First-principles data

compound & case & theory & remark & barrier to hop into a neighbouring W vacancy [eV] \\
\hline
Au on W's site in amorphous Ru46W28N26 & mean over sites & RPBE on r²SCAN geometries & not checked against measurements; a learned potential made the glass; only 2 sites gave a value; sites were chosen for an easy hop of the host's atom & 1.18 \\
gallium in place of an tungsten atom in amorphous W$_{50}$Si$_{20}$N$_{30}$ & site-averaged & RPBE on r²SCAN geometries & not checked against measurements; a learned potential made the glass; only 2 sites gave a value; sites were chosen for an easy hop of the host's atom & 0.56 \\